- hydroxylated monoclinic ZrO2 (-111) facet with 4.5 μ-OH groups per nm², O atom (bonded to Ru, and to Zr of the surface; one of 2 alike) of intact adsorbed RuO4, adsorbed at a surface density of 0.75 × 10¹⁴ per cm²: r²SCAN on r²SCAN+rVV10 geometries (remark: a bond of the surface opens; less sure, as electrons probably drifted into a level that the hole pulls down) Bader atomic charge q(O) in the core-hole final state, hole charge counted -0.59 e, adsorbate Bader electron gain in the core-hole state (overstates charge transfer) 0.49
- bixbyite In2O3 (Ia-3), Zn on In's site next to a vacancy of O, charge +1, on the In site with 6 O at 2.13 to 2.23 Å: r²SCAN Bader charge of one O atom 2.0 Å from the defect center -1.27 e, Bader charge of one O atom 2.1 Å from the defect center -1.29 e, Bader charge of one O atom 2.5 Å from the defect center -1.28 e, Bader charge of one O atom 2.7 Å from the defect center -1.28 e, Bader charge of one In atom 2.8 Å from the defect center 1.87 e, Bader charge of one O atom 3.2 Å from the defect center -1.28 e
- bare W(110), O atom (bonded to C, and to 3 W of the surface) of intact adsorbed acetone, coverage 0.88 per nm²: r²SCAN on r²SCAN+rVV10 geometries ground-state Bader charge of O -1.14 e, Bader atomic charge q(O) in the core-hole final state, hole charge counted -0.75 e, adsorbate Bader electron gain in the core-hole state (overstates charge transfer) 0.62
- α-Al2O3, Ga_Al–C_Al complex, charge +1, atom: O with 1 C at 1.30 Å and 1 Al at 2.00 Å, 1.3 Å from the defect: r²SCAN ground-state Bader charge of O -1.37 e, change in O Bader charge relative to the perfect crystal 0.31 e
- bare NiAl(110), O atom (bonded to C, and to Al of the surface; one of 2 alike) of intact adsorbed Cr(CO)6, coverage 1.08 per nm²: r²SCAN on r²SCAN+rVV10 geometries (remark: at best metastable, as a reacted form is lower) ground-state Bader charge of O -1.31 e, Bader atomic charge q(O) in the core-hole final state, hole charge counted -0.84 e, adsorbate Bader electron gain in the core-hole state (overstates charge transfer) 0.90
- α-quartz SiO2, Hf_Si–As_Si complex, defect charge of +1: r²SCAN Bader charge of one O atom 3.2 Å from the defect center -1.42 e, Bader charge of one Si atom 3.5 Å from the defect center 3.23 e, Bader charge of one Si atom 3.7 Å from the defect center 3.22 e, Bader charge of one Si atom 3.8 Å from the defect center 3.22 e, ⟨q_Bader⟩ over 2 Si atoms at 4.1 Å from the defect centre 3.22 e, Bader charge of one O atom 4.2 Å from the defect center -1.61 e
- m-HfO2, Rh_i, defect charge of +1: r²SCAN Bader charge of one O atom 3.4 Å from the defect center -1.36 e, ⟨q_Bader⟩ over 2 O atoms at 4.2 Å from the defect centre -1.34 e
- Re (P6_3/mmc), O on an interstitial site at the deformation-type I2 stacking fault on (0001): r²SCAN Bader charge of O at the lowest-energy site in the fault -1.17 e, nearest-neighbor distance of O at the most stable fault site 1.987 Å, Bader charge of O far from the fault -1.16 e, shortest bond length of O in the bulk-like region away from the fault 1.931 Å, defect relaxation volume away from the fault, in the bulk-like region 9.8 Å³
- monoclinic Ga2O3, Au_Ga, charge 0, on the Ga site with 6 O at 1.94 to 2.07 Å, atom: O with 2 Ga at 1.79 to 1.86 Å, 2.5 Å from the defect: r²SCAN ground-state Bader charge of O -1.27 e, change in O Bader charge relative to the perfect crystal 0.03 e
- amorphous HfO2 capacitor with W(110) electrodes and 6.2 excess O atoms per nm², O atom (bonded to 3 Hf at 2.02 to 2.07 Å; 4.0 Å into the amorphous HfO2 from the electrode's outer plane) in a stack: r²SCAN (remark: one small model of the interface; the stack has a lower, rebuilt form) ground-state Bader charge of O -1.34 e, increase in electron population on the core-hole atom from states within about 1 eV of the Fermi energy 0.00
- clean (110)-oriented GaAs surface, O atom (bonded to H and C; donating an H bond to O) of intact adsorbed acetylacetone (enol), adsorbed at a surface density of 0.74 × 10¹⁴ per cm²: r²SCAN on r²SCAN+rVV10 geometries ground-state Bader charge of O -1.21 e
- Ru(0001) with a quarter monolayer of atomic oxygen adsorbed at hcp hollows in a (2×2) arrangement, O atom (bonded to 2 O) of intact adsorbed O3, adsorbed at a surface density of 0.99 × 10¹⁴ per cm²: r²SCAN on r²SCAN+rVV10 geometries (remark: at best metastable, as a reacted form is lower) ground-state Bader charge of O 0.01 e, Bader atomic charge q(O) in the core-hole final state, hole charge counted -0.04 e, adsorbate Bader electron gain in the core-hole state (overstates charge transfer) 0.92
- OH-terminated bixbyite Y2O3(111) with a bridging OH density of 3.1 nm⁻², surface O atom (bonded to 2 Y, and to Hf of the adsorbate; 0.3 Å above the adsorbate-free surface's top heavy atom) beside the adsorbed product of the step O-H* + HfCl4 → O-HfCl3* + HCl, adsorbed at a surface density of 0.52 × 10¹⁴ per cm²: r²SCAN on r²SCAN+rVV10 geometries (remark: the product may have lower forms) ground-state Bader charge of O -1.29 e, Bader atomic charge q(O) in the core-hole final state, hole charge counted -0.78 e
- ordered Hf0.5Zr0.5O2 (Pc), Sc_Hf, polar orthorhombic phase, Hf and Zr in alternate (001) planes, charge -1, atom: O with 2 Zr at 2.10 to 2.24 Å, 1 Hf at 2.19 Å and 1 Sc at 2.19 Å, 2.2 Å from the defect: r²SCAN ground-state Bader charge of O -1.35 e, change in O Bader charge relative to the perfect crystal -0.01 e
- rhombohedral LaAlO3 (R-3c), vacancy of O, charge +2: r²SCAN ⟨q_Bader⟩ over 2 O atoms at 3.6 Å from the defect centre -1.55 e, ⟨q_Bader⟩ over 2 O atoms at 3.8 Å from the defect centre -1.58 e
- hydroxyl-covered anatase TiO2(001) with a terminal OH density of 4.7 × 10¹⁴ cm⁻², surface O atom (bonded to H and Ti, and to Ti of the adsorbate; 0.4 Å above the adsorbate-free surface's top heavy atom) beside the adsorbed product of the step O-H* + TiCl4 → O-TiCl3* + HCl, adsorbed at a surface density of 0.78 × 10¹⁴ per cm²: r²SCAN on r²SCAN+rVV10 geometries (remark: the real surface's full reconstruction is left out; the product may have lower forms) ground-state Bader charge of O -1.25 e, Bader atomic charge q(O) in the core-hole final state, hole charge counted -0.79 e